Simulation summary

| Formula | Symmetry | Case | Functional | Remark | Result |
|---|---|---|---|---|---|
| rhombohedral ordered Ga₀.₅Al₀.₅As₀.₅Sb₀.₅ | R3m, #160 | - | r2SCAN+rVV10 | - | hole conductivity effective mass (directional harmonic mean) 0.151 mₑ; Voigt–Reuss–Hill shear modulus 39.10 GPa; polycrystalline Young's modulus (Hill) 97.79 GPa; C11 125.2 GPa; C12 39.28 GPa |
| B2 W₀.₅Mo₀.₅ | Pm3̄m, #221 | -3% uniaxial strain along [111] | PBE | - | V/N 15.8 Å³/atom |
| tetragonal TlNaI₂ | P4/mmm, #123 | - | PBEsol | - | ρ_calc 5.954 g/cc; average nearest-neighbor distance 3.497 Å; a 4.053 Å; c-axis lattice parameter 8.171 Å; mean distance between the sodium site and the 8 closest atoms 3.473 Å |
| tetragonal Pb₂RuSnO₆ | P4/mmm, #123 | - | MACE-MPA-0 (machine-learned potential) | - | softest optical mode frequency at q = 0 (negative if unstable) -88.23 cm^-1 |
| monoclinic TeSe₁₁ | C2, #5 | +1.2% biaxial strain in the (001) plane | PBE+D3(BJ) | - | V/N 25.4 Å³/atom |
| TiGe2O6 | C2 | - | MACE-MPA-0 (machine-learned potential) | - | softest optical mode frequency at q = 0 (negative if unstable) 72.32 cm^-1 |
| cubic ordered Sc₀.₂₅Al₀.₇₅N | Pm3̄m, #221 | at 8 GPa | PW91 | - | V/N 9.1 Å³/atom |
| trigonal CsTlBr₂ | P3̄m1, #164 | - | PET-MAD-S 1.6 (machine-learned potential) | without LO-TO splitting | highest optical phonon frequency at Γ 92 cm^-1 |